reaction Hdmap* → dmap* + H* on Cu(111), Hdmap: 1-dimethylamino-2-propanol, dmap: 1-dimethylamino-2-propoxide
functional: optB88-vdW//rev-vdW-DF2
remark: not checked against measurements
ΔE$_r$ (each adsorbed species calculated separately): -0.27 eV

hydroxylated monoclinic-phase HfO$_2$ ($\bar{1}$11), OH site density 2.3 per nm² terminal plus 2.3 per nm² bridging, reaction O-H* + SiH2(NEt2)2 → O-SiH2(NEt2)* + HNEt2 (first ligand exchange), surface cell area 1.31 nm²
functional: ωB97M-V//r2SCAN+rVV10
remark: r2SCAN+rVV10 missed its lab check on barriers; a barrierless path may exist; a higher saddle may lie on the way; a lower path may exist; the reference surface relaxed to a lower form
E$_a$ from the adsorbed state: 0.33 eV
E$_{TS}$ relative to separated reactants: -1.03 eV
overall energy barrier including desorption (largest rise from any state to a later one): 1.13 eV

ruthenium vacancy on the Ru/Si-terminated (211) face of RuSi in the CsCl structure, unreconstructed
functional: r²SCAN
remark: not checked against measurements; a lower path may exist; may include the magnetism of the slab's underside; uses lower magnetic states in which it wasn't relaxed; this ideal face wouldn't be stable in equilibrium
magnitude of the imaginary frequency at the saddle point, across [01$\bar{1}$]: 2.5 THz

amorphous ternary oxide containing indium and gallium in a mole ratio of 1 to 1, O atom (bonded to 1 In and 2 Ga; 3.67 Å from the defect) at an O vacancy holding one H (charge -1; as H on metal; the missing O was bonded to 3 In; nearest metals In at 1.6 Å, In at 2.1 Å, Ga at 3.1 Å, In at 3.5 Å and In at 3.6 Å)
functional: r²SCAN
remark: such values missed their lab check; a learned potential made the glass; it may ionize in a larger cell; metals trap two of the electrons, and in HSE06 such forms are almost never as stable as charge +1; the sign means little, as η is near 1
electric quadrupole coupling constant C_Q of the O-17 nucleus: 4.33 MHz
quadrupolar asymmetry: 0.97

gas-phase dissociation HNMe2 → CH2NHMe + H, parent molecule: dimethylamine
functional: CCSD(T)//ωB97X-D3(BJ)
remark: not checked against measurements
bond dissociation energy (BDE) at 0 K: 3.92 eV

the aqueous equilibrium [Ru(H2O)6]³⁺ + C6H4NO2⁻ ⇌ [Ru(C6H4NO2)(H2O)4]²⁺ + 2 H2O, ligand, in any protonation state: picolinate
functional: ωB97M-V/SMD//B3LYP-D4 with 12 explicit outer waters
remark: this method missed its lab check; the method's mean absolute error on like measurements is 1.8 log units
lg K for complex formation at 25 °C: 14.3
ΔG° of reaction at 25 °C: -81.6 kJ mol⁻¹

Ru(0001), with a quarter layer of O in hcp hollows (2×2), Ru atom (bonded to 10 C) of intact adsorbed RuCp2, coverage 0.99 per nm²
functional: RPBE ΔSCF on r2SCAN+rVV10 geometries
remark: its lab check passed, but had no case like this; less sure for a transition metal in a compound
Ru 3d5/2 XPS peak position on a Fermi-referenced binding-energy scale calibrated with one measured line: 280.21 eV
ruthenium 3d5/2 core-electron binding energy shift (ΔCEBE) from the same level in the substrate: 0.21 eV

CaF2 (Fm-3m), vacancy of Ca next to interstitial H, charge -1, atom: F with 3 Ca at 2.25 Å, 2.6 Å from the defect
functional: r²SCAN
ground-state Bader charge of F: -0.83 e
change in F Bader charge relative to the perfect crystal: 0.02 e

a free-standing (001) film of 6 cation layers cut from tetragonal (P42/nmc) ZrO2, indexed on a 3.6 × 3.6 × 5.2 Å cell, with 4 H2O taken up on each face per 26 Å² cell
functional: LDA on r2SCAN+rVV10 geometries
remark: not checked against measurements; it may have no barrier to the lower form; some molecules are loosely bound and turn easily; sensitive to the arrangement of H; only metastable
size of the vacuum-level shift from one face to the other: 0.02 eV

an O vacancy with added N near the interface of amorphous HfO2 on amorphous In3GaZn2O8, 2.9 Å into the amorphous In3GaZn2O8 from interface 1
functional: HSE
remark: one site in one model; includes a wider rearrangement of the stack; a lower structure may be missing; not checked against measurements
N binding energy at fixed charge state q = +2 (free-atom reference, positive = bound): 1.58 eV
binding energy of N relative to a free N atom (positive if bound), Fermi level at midgap of amorphous In$_3$GaZn$_2$O$_8$: 1.77 eV
E$_b$(N) at E$_F$ = E$_C$ of a-In$_3$GaZn$_2$O$_8$ (vs. free N atom, E$_b$ > 0 means bound): 3.78 eV

amorphous 1:1:2 indium-gallium-zinc oxide, O atom (bonded to 1 In, 1 Ga and 2 Zn; 2.85 Å from the defect) at an O vacancy holding one H (charge -1; as H on metal; the missing O was bonded to 1 Ga and 2 Zn; nearest metals Ga at 1.8 Å, Zn at 2.0 Å, Zn at 2.6 Å, Zn at 3.2 Å and Zn at 3.7 Å)
functional: HSE06 on r2SCAN geometries
remark: such values missed their lab check; a learned potential made the glass; it may ionize in a larger cell; metals trap two of the electrons, and in HSE06 such forms are almost never as stable as charge +1; includes a lasting rearrangement of the glass
electric quadrupole coupling constant C_Q of the O-17 nucleus: -3.29 MHz

clean NiSi(010) (Pnma setting, b the shortest axis), surface Si atom (bonded to H, 4 Ni and Si; 0.1 Å above the adsorbate-free surface's top heavy atom) beside reacted trisilylamine (split into H7NSi3 (on Ni and Si), H (on Si) and H (on Ni)), surface coverage 0.89 nm⁻²
functional: r2SCAN on r2SCAN+rVV10 geometries
remark: the thin slab distorts; the surface is metastable, as it has a lower form; other products may be lower
Bader charge on Si in the ground state: 0.96 e
Bader charge of Si with the core hole (hole charge included): 0.04 e

amorphous ternary oxide containing gallium and zinc in a mole ratio of 1 to 1, Ga atom (bonded to 4 O; 3.05 Å from the defect) at an O vacancy holding two H (charge 0; as two H on metals; the missing O was bonded to 2 Ga and 2 Zn; nearest metals Ga at 1.9 Å, Zn at 2.3 Å, Zn at 2.7 Å, Zn at 3.0 Å and Ga at 3.0 Å)
functional: LAK on r2SCAN geometries
remark: such values missed their lab check; a learned potential made the glass
⁷¹Ga quadrupolar coupling constant C_Q: -25.7 MHz

amorphous InGaZnO4 (cooled at 270 K/ps), O atom (neighbours Ga at 1.80 Å (which has 4 O), Zn at 1.94 Å (4 O), In at 2.12 Å (5 O)), defect-free, quenched sample 2
functional: LAK ΔSCF on r2SCAN geometries
remark: not checked against measurements; a learned potential made the glass
O 1s core-level binding energy shift relative to the O average in the defect-free film: 0.15 eV

previously adsorbate-free (110) face of rutile-structure TiO$_2$ in which 2 chlorine atoms take the place of each of 0.9 oxygen atoms per nm², reaction O(surface) + Cl2(g) → 2 Cl(surface) + 1/2 O2(g), surface unit cell of 1.15 nm²
functional: HSE06//r2SCAN+rVV10
remark: not checked against measurements; a rebuilt layer, which a real surface needn't reach; sensitive to the slab's thickness
average reaction energy from zero to this coverage: -0.38 eV

Hf(N(CH3)2)2N adsorbed on Hf/N-terminated HfN(100)
functional: r2SCAN+rVV10//rev-vdW-DF2
remark: the same calculation in rev-vdW-DF2 missed its lab check
E$_f$ (vs. Hf(s), CH$_4$(g), NH$_3$(g), H$_2$(g)): -0.16 eV

Nb on W's site beside a vacancy of Se in free-standing monolayer 2H-WSe2
functional: r2SCAN+rVV10
lowest-energy charge state for a mid-gap Fermi level: -1 e

the reaction Si(CH3)2(OC(CH3)(CHC(CH3)(O)))* → Si(CH3)(OC(CH3)(CHC(CH3)(O)))* + CH3* on Mo(110)
functional: harmonic transition-state theory on r2SCAN+rVV10//rev-vdW-DF2
remark: the same calculation in rev-vdW-DF2 missed its lab check on barriers
log10 of the forward rate coefficient in s⁻¹ at 200 °C: 8.2
log10 of the forward rate coefficient in s⁻¹ at 300 °C: 9.0
log10 of the forward rate coefficient in s⁻¹ at 400 °C: 9.6
log₁₀(k_−1/s⁻¹), reverse step, per site with θ = 1 for each reacting adsorbate, T = 300 °C: 4.1

single Co atom on unsupported pristine single-layer graphene at 2% equibiaxial tensile strain, adsorbed state, relaxed
functional: r2SCAN+rVV10
remark: this method missed its lab check
distance from the sheet's mid-plane: 1.72 Å

isolated neutral Te–Lu diatomic system, lowest-energy state found, with respect to the isolated atoms
functional: scalar-relativistic Hartree-Fock
remark: not checked against measurements
potential energy of interaction with the atoms 0.9 Å apart: 448.9 eV
potential energy of interaction with the atoms 1 Å apart: 289.1 eV
potential energy of interaction with the atoms 1.1 Å apart: 191.1 eV
potential energy of interaction with the atoms 1.2 Å apart: 128.1 eV
potential energy of interaction with the atoms 1.3 Å apart: 86.81 eV
potential energy of interaction with the atoms 1.4 Å apart: 59.48 eV

Nb$_2$O$_5$ glass, one Ne atom, min.-energy site, 1 cell, d(center–nearest atom) = 2.61 Å in pristine glass, min. contact d(Ne···O) = 2.67 Å
functional: r2SCAN+rVV10
remark: not checked against measurements; a learned potential made the glass
dissolution energy (referenced to the free gas, negative if favorable): -0.10 eV
ΔZPE of dissolution: 0.02 eV

Cl-passivated Si(001)-(2×1), neutral S atom on Si's site, surface cell area 2.36 nm²
functional: RPBE//r2SCAN+rVV10
remark: r2SCAN+rVV10 missed its lab check; includes a rearrangement of the surface; other bonds change too
energy change on moving the atom from the ninth layer to the top layer: -1.02 eV

bcc W(110) / 4 atomic planes of W2N (fcc metal with ordered N in half of its octahedral holes)(001) / bcc W(110) junction, stack listed bottom to top, 8:3:8 surface unit cells, maximum strain 3%, twist between close-packed rows of successive crystals 8° then 8°
functional: PBEsol + SOC + Landauer transport
remark: the same calculation in r2SCAN missed its lab check on sharp joins of pure metals; an idealized interface; a layer is distorted or partly rebuilt; a lower structure may exist
specific resistance: 2.80 fΩ m²
1 − T̄ (T̄ = mean electron transmission probability): 68.3 %
area-normalized Landauer conductance: 0.2440 ×10¹⁵ S/m²

In$_2$O$_3$ in the amorphous phase, In atom (bonded to 6 O at 2.06 to 2.51 Å), pristine, quenched model 3
functional: HSE06 on r2SCAN geometries
remark: such values missed their lab check, which had only other elements; a learned potential made the glass
¹¹⁵In quadrupole coupling C_Q (eQV_zz/h): 272 MHz